DFT results

Formula & Symmetry & System & Theory & Remark & Result \\
\hline
rhombohedral N2SiTi & R-3m & W replacing Ti, 1 in 7 & DFT (r2SCAN) & - & N(E) within ~0.4 eV of EF 0.240 states/eV per atom \\
K2TaNbO6 & Fm-3m & - & PET-MAD-S 1.6 (machine-learned potential) & - & ΔH_mix relative to KNbO3 (Pm-3m) and KTaO3 (Pm-3m) 1.830 meV per atom \\
CdI2-type HfS2 & - & isolated sheet, 2 layers & HSE06@PBE & - & conduction band minimum below the vacuum level 4.81 eV \\
rhombohedral Mo4Ta & R-3m & (0001)-oriented surface, 13.7 Å film & DFT-PBEsol & - & workfunction 4.06 eV \\
orthorhombic AgCuO & Cmme & - & DFT-PBE & - & E_form -0.27 eV per atom \\
Al3PAs2 & Imm2 & neutral As vacancy, 30-atom cell, from the pure elements & DFT-PBE & - & E_f 4.03 eV \\
monoclinic Cd2HgMg2O6Zn & Cm & - & SevenNet-0+D3(BJ) (machine-learned potential) & - & E_form -1.52 eV per atom \\
hexagonal C2SiTi & P63mc & - & DFT-PBEsol & - & Debye characteristic temperature from elastic data 677.0 K \\
tetragonal As2BaCu2 & I4/mmm & (100)-oriented surface, 8.4 Å film & DFT-PBEsol & doubtful & N(E) within ~0.2 eV of EF 0.468 states/eV per atom \\
hexagonal AuCs6CuO2 & P-6m2 & - & DFT-PBEsol & - & a-axis length 7.765 Å; lattice constant c 7.014 Å \\
Ga5AlP3As3 & Pm & - & RPBE+D3 & - & calculated widest DOS gap near the Fermi level EF 1.116 eV; calculated occupied-unoccupied gap 1.116 eV \\
FeAl & Pm-3m & (110) surface, 8.2 Å film & DFT-PBE & - & N(E) within ~0.2 eV of EF 0.942 states/eV per atom; spin polarization near the Fermi level -57.19 %; largest on-site spin moment 2.102 Bohr magnetons \\
hexagonal AcN & P63mc & (10-10)-oriented surface, 11.0 Å film & DFT (r2SCAN) & - & average nearest-neighbor distance 2.431 Å; distance between the top and bottom atomic planes of the slab 8.692 Å; minimum interatomic distance 2.287 Å \\
Ge3Si3N8 & P-6 & Al substituting for Si, 1 in 6 & revPBE+D3(BJ) & doubtful: it includes the strain energy of another functional's geometry & ΔE_sub 1.51 eV \\
orthorhombic Si4TaTi & F222 & (110)-oriented surface, 4.1 Å film & SevenNet-l3i5 (machine-learned potential) & - & surface energy per unit area 1.58 J/m^2 \\
rhombohedral AsGaInP & R3m & (11-20)-oriented surface, 4.1 Å film & DFT-PBEsol & - & surface energy per unit area 0.48 J/m^2 \\